Cl substituting for Si at the Σ5 (210)[001] symmetric tilt grain boundary in fluorite NiSi2, one solute atom per 1.30 nm² by DFT (r2SCAN) (remark: not checked against measurements; the cut leaves faces that lie above the crystal's plain ones) => Rice-Wang change in the work of separation per solute atom (negative if embrittling) (solute at its most stable site on either fracture surface) -2.68 eV, change in the work of separation per area (solute at its most stable site on either fracture surface) -0.33 J/m², free-surface segregation energy from a substitutional site in bulk NiSi2 (negative if bound) (solute at its most stable site on either fracture surface) -4.70 eV